Computed values

HSEsol gives the (110) Sc4RhGa3 surface in No. 123 (11.6-Å-thick slab) (remark: doubtful: it includes the strain energy of another functional's geometry) a surface energy of 1.48 J/m2. r2SCAN+D3(BJ) predicts that a freestanding sheet of AgInP2Se6 in No. 163 (4 ML) has an electron effective mass m* of 0.19 m₀. r2SCAN+D3(BJ) predicts that the (100) Cu2InSn surface in No. 59 (8.1-Å-thick slab) (remark: doubtful) has a density of electronic states g(E) within roughly 0.2 eV on either side of the Fermi level of 0.438 states/eV per atom. rVV10 predicts that Ti2SiAsTe2 in No. 115 (remark: without LO-TO splitting) has an ω_max(Γ) of 329 cm-1. LDA gives HfCu2In in No. 225 a calculated E_gap of 0.00 eV. PBEsol predicts that the (100) CaPt3Si surface in No. 107 (8.0-Å-thick slab) has a surface energy of 1.54 J/m2. PBEsol gives a neutral Ta-on-Na antisite in NaLiTa2S4 in P-3m1 (72-atom cell, from the pure elements) an E_form of 4.10 eV. PBEsol predicts that substitutional cadmium on the iridium site in pyrite IrO2 (12.5% Cd substitution) has a density of electronic states g(E) within roughly 0.4 eV on either side of the Fermi level of 0.597 states/eV per atom. MACE-MPA-0 (machine-learned potential) predicts that the (001) Ag2In surface in No. 62 (13.2-Å-thick slab) has a surface energy of 0.68 J/m2. v2-sregTM predicts that the (110) Nb3Au surface in No. 123 (4.8-Å-thick slab) (remark: doubtful) has a density of electronic states g(E) within roughly 0.2 eV on either side of the Fermi level of 1.133 states/eV per atom. r2SCAN gives substitutional arsenic on the sulfur site in CuAu-ordered CuInS2 in No. 115 (1 out of 16) a unit-cell parameter a of 3.941 Å, a c-axis lattice parameter of 5.511 Å, an avg. dopant–NN distance (4 neighbors) of 2.448 Å and a change in cell volume per atom of 0.869 %. vdW-DF2 gives BaLa2RuO6 in No. 148 a largest on-site spin moment of 1.405 μB. r2SCAN gives GdH3 in No. 165 a density of electronic states g(E) within roughly 0.4 eV on either side of the Fermi level of 0.011 states/eV per atom and a largest on-site spin moment of 6.772 μB. HSE06+D3(BJ) gives orthorhombic CuGeO3 a magnetization M of 0.20 Bohr magnetons per atom. r2SCAN predicts that GdVO3 in No. 62 (remark: not the ground state; doubtful: it includes the strain energy of another functional's geometry) has a ΔEf of -3.27 eV atom⁻¹. r2SCAN0 predicts that Hg3Zn2Te5 in No. 8 has a calculated maximum gap around the Fermi energy of 1.423 eV and a calculated HOMO-LUMO energy gap ΔEHL of 1.423 eV. HSE06 gives the (001) V2Rh3 surface in No. 71 (13.7-Å-thick slab) a calculated E_gap of 0.00 eV. PBEsol predicts that the (110) GaSn2Bi surface in No. 122 (4.5-Å-thick slab) has a surface energy of 0.42 J/m2. HSE06 predicts that the (11-20) ScHf2N3 surface in No. 164 (9.5-Å-thick slab) has a calculated E_gap of 0.00 eV. HSE03 predicts that Pt6NbAl8 in No. 8 (two solute atoms near each other) (remark: doubtful: it includes the strain energy of another functional's geometry) has a pair interaction energy E_int (negative values indicate attraction) of -0.605 eV. LDA gives substitutional tin on the aluminum site (site 3 of 3) in In3Al3P5Sb in No. 6 (1 out of 6) (remark: doubtful: it includes the strain energy of another functional's geometry) a ΔE_sub of 1.72 eV. r2SCAN predicts that CoNi3Si8 in Fmmm has a density of electronic states g(E) within roughly 0.4 eV on either side of the Fermi level of 0.153 states/eV per atom. mBEEF predicts that a neutral titanium monovacancy in ScZrTi2P2 in No. 107 (30-atom host supercell, chemical potentials taken from the elemental phases) (remark: doubtful: it includes the strain energy of another functional's geometry) has an E_form of 1.25 eV. vdW-DF-cx predicts that neutral hydrogen at an interstitial site in TaIr in No. 123 (cell size N_atoms = 32) has a density of electronic states g(E) within roughly 0.4 eV on either side of the Fermi level of 0.710 states/eV per atom.